Al2PAs (space group R3m), neutral P-on-Al antisite (next to 3 As and 1 P), 64-atom cell, from the pure elements
functional: DFT-PBE
formation energy: 2.73 eV

WTiMo2Te8 (space group P3m1), neutral Ti-on-Mo antisite (site 1 of 2), 36-atom cell, from the pure elements
functional: rev-vdW-DF2
formation energy: -0.63 eV

KYPt2P2 (space group Pmm2), neutral K vacancy, 24-atom cell, from the pure elements
functional: DFT-PBE
formation energy: 1.41 eV

Ag2Cu3Se4 (space group P-43m), neutral Cu-on-Ag antisite (site 2 of 2), 36-atom cell, from the pure elements
functional: DFT-PBEsol
formation energy: -0.62 eV

NiCuAl2 (space group P4/mmm, no. 123), neutral Cu_Al, 32-atom cell, from the pure elements
functional: DFT-PBE
formation energy: 0.44 eV

SeS (space group P2, no. 3), neutral O_i, 24-atom cell, Se-rich
functional: DFT (LDA)
remark: doubtful: it includes the strain energy of another functional's geometry
formation energy: -1.06 eV

VW2N3 (space group P-6m2, no. 187), neutral Va_N (next to 6 W), 24-atom cell, from the pure elements
functional: DFT-r2SCAN
remark: doubtful: it includes the strain energy of another functional's geometry
formation energy: 0.33 eV

RuNiAl2 (space group P4/mmm, no. 123), neutral Ru_Ni, 32-atom cell, from the pure elements
functional: MACE-MPA-0 (machine-learned potential)
formation energy: 0.01 eV

Mg3Sb2 (space group P-3m1, no. 164), neutral Vac_Sb, under -1.5% of biaxial strain in the (0001) plane, 45-atom cell, Mg-rich
functional: PET-OMat-S (machine-learned potential)
formation energy: 0.77 eV

ordered Ta0.4Nb0.6N (space group P-6m2, no. 187), neutral Vac_Ta, 40-atom cell, from the pure elements
functional: DFT-PBEsol
formation energy: 3.91 eV

BP (space group P-6m2, no. 187), neutral Vac_B (site 2 of 2), 36-atom cell, P-rich
functional: DFT-PBEsol
remark: doubtful: it includes the strain energy of another functional's geometry
formation energy: 3.85 eV

ordered MgSn0.5Si0.5N2 (space group I-4, no. 82), neutral Vac_Mg (site 2 of 2), 32-atom cell, from the pure elements
functional: PET-OMat-S+D3(BJ) (machine-learned potential)
formation energy: 5.85 eV

Y2Te2S, neutral Y vacancy in a sheet, 35-atom cell, from the pure elements
functional: DFT-PBE
formation energy: 4.62 eV

2H-SiC, neutral Vac_C, 48-atom cell, Si-rich
functional: vdW-DF-C09
remark: doubtful: it includes the strain energy of another functional's geometry
formation energy: 4.36 eV

InGa3Al2P6 (space group P3m1, no. 156), neutral Vac_P (site 3 of 6), 36-atom cell, from the pure elements
functional: MACE-MPA-0 (machine-learned potential)
formation energy: 2.94 eV

InAlSe3 (space group R3c, no. 161), neutral Vac_Al, 30-atom cell, from the pure elements
functional: PET-OMAD-S (machine-learned potential)
formation energy: 3.83 eV

InAl3O6 (space group R3), neutral In-on-Al antisite (site 2 of 3), 40-atom cell, from the pure elements
functional: RPBE
remark: doubtful: it includes the strain energy of another functional's geometry
formation energy: 5.03 eV

θ-Al2Cu (space group I4/mcm, no. 140), neutral Vac_Cu, 24-atom cell, Al-rich
functional: DFT (LDA)
remark: doubtful: it includes the strain energy of another functional's geometry
formation energy: 0.89 eV

KNa4Ba (space group P-6m2, no. 187), neutral Na_K, 36-atom cell, from the pure elements
functional: DFT-PBEsol
formation energy: 0.06 eV

TiTaAlC (space group P-3m1, no. 164), neutral Vac_C (next to 6 Ta), 32-atom cell, from the pure elements
functional: DFT-r2SCAN
remark: doubtful: it includes the strain energy of another functional's geometry
formation energy: 2.72 eV

InGaNAs (space group P3m1, no. 156), neutral O_i, 36-atom cell, from the pure elements
functional: SevenNet-0 (machine-learned potential)
formation energy: -1.12 eV

LiMnAs (space group P4/nmm, no. 129), neutral C_i, 24-atom cell, from the pure elements
functional: DFT-PBEsol
formation energy: 1.83 eV

Hf2ZrS4Se2 (space group C2/m, no. 12), neutral S_Se, 27-atom cell, from the pure elements
functional: PET-OMat-S+D3(BJ) (machine-learned potential)
formation energy: -0.54 eV

ordered GaP0.5As0.5 (space group F-43m, no. 216), neutral P_Ga (next to 4 P), 32-atom cell, from the pure elements
functional: DFT-PBEsol
formation energy: 2.58 eV